DFT results

* normal spinel MgAl2O4, Ni in an interstitial position, with the pure elements as reservoirs: rev-vdW-DF2 with HSE06 band edges (remark: a lower state may be missing; not checked against measurements) defect formation enthalpy with the Fermi energy at midgap 5.38 eV, lowest-formation-energy charge state at midgap 2 e
* orthorhombic ordered Mg0.5Zn0.5O (space group Pmc21), Ga substitutional on Mg, an ordered alloy, with the pure elements as reservoirs: HSE (remark: not checked against measurements) defect formation enthalpy with the Fermi energy at midgap 0.60 eV, lowest-formation-energy charge state at midgap 1 e, E_form at the VBM (q = +1) -1.33 eV
* cubic ordered Mg0.125Zn0.875Se (space group F-43m), Sc substitutional on Mg, an ordered alloy, with the pure elements as reservoirs: r2SCAN with HSE06 band edges (remark: not checked against measurements) defect formation enthalpy with the Fermi energy at midgap -0.68 eV, lowest-formation-energy charge state at midgap 1 e
* ordered Hf0.5Zr0.5O2 (space group P-1), Ag substitutional on Zr, an ordered alloy, with the pure elements as reservoirs: rev-vdW-DF2 with HSE06 band edges (remark: not checked against measurements) defect formation enthalpy with the Fermi energy at midgap 10.81 eV, lowest-formation-energy charge state at midgap -2 e
* cubic ordered In0.25Al0.75As (space group P-43m), Cd substitutional on Al, an ordered alloy, with the pure elements as reservoirs: HSE (remark: not checked against measurements) defect formation enthalpy with the Fermi energy at midgap 1.07 eV, lowest-formation-energy charge state at midgap -1 e, E_form at the VBM (q = 0) 1.84 eV, E_form at the VBM (q = -1) 2.15 eV
* β-MoSi2 (space group P6222), Pt in an interstitial position, with the pure elements as reservoirs: rev-vdW-DF2 with HSE06 band edges (remark: an unsure finite-size correction; a lower state may be missing; not checked against measurements) defect formation enthalpy with the Fermi energy at midgap 4.29 eV, lowest-formation-energy charge state at midgap 0.00 e
* monoclinic ordered Sc0.125Al0.875N (space group Cm), Ir substitutional on Al, an ordered alloy, on the 2a site with 4 N neighbours at a mean 1.91 Å, with the pure elements as reservoirs: HSE (remark: a hybrid suits this metal reservoir poorly; not checked against measurements) defect formation enthalpy with the Fermi energy at midgap 6.76 eV, lowest-formation-energy charge state at midgap 0.00 e, E_form at the VBM (q = +2) 2.83 eV, E_form at the VBM (q = +1) 4.38 eV, E_form at the VBM (q = 0) 6.76 eV, E_form at the VBM (q = -1) 9.98 eV
* rhombohedral BaTiO3, Sb substitutional on Ti, with the pure elements as reservoirs: rev-vdW-DF2 with HSE06 band edges (remark: not checked against measurements) defect formation enthalpy with the Fermi energy at midgap 5.12 eV, lowest-formation-energy charge state at midgap 1 e
* Ge4Se3S (space group P-1), interstitial Au, an ordered alloy, with the pure elements as reservoirs: rev-vdW-DF2 with HSE06 band edges (remark: a lower state may be missing; not checked against measurements) defect formation enthalpy with the Fermi energy at midgap 1.45 eV, lowest-formation-energy charge state at midgap 1 e
* sphalerite-type CdTe, Mn substitutional on Cd, with the pure elements as reservoirs: rev-vdW-DF2 with HSE06 band edges (remark: not checked against measurements) defect formation enthalpy with the Fermi energy at midgap 0.53 eV, lowest-formation-energy charge state at midgap 0.00 e
* 2H-MoSe2, Pt substitutional on Mo, with the pure elements as reservoirs: r2SCAN+rVV10 with HSE06 band edges (remark: not checked against measurements) defect formation enthalpy with the Fermi energy at midgap 3.96 eV, lowest-formation-energy charge state at midgap -1 e
* 3R-MoS2 (space group R3m), Ba substitutional on Mo, with the pure elements as reservoirs: rev-vdW-DF2 with HSE06 band edges (remark: not checked against measurements) defect formation enthalpy with the Fermi energy at midgap 5.36 eV, lowest-formation-energy charge state at midgap -1 e